Calculated properties

We ran r²SCAN+rVV10 with HSE06 band edges on an orthorhombic IrSi(101) contact to trigonal Te(10-10) (remark: this method failed a lab check: a barrier's change between two metals on one substrate) and found that its n-type Schottky barrier is 0.280 eV and its p-type Schottky barrier is 0.132 eV.